Within MACE-MPA-0 (machine-learned potential), Bi<sub>4</sub>MgO<sub>8</sub> (P-1, #2) is found to have an E<sub>f</sub> of -1.47 eV/atom.
BaRu2C2 (I4/mmm) was studied in r2SCAN, where its E<sub>f</sub> equals 0.00 eV/atom.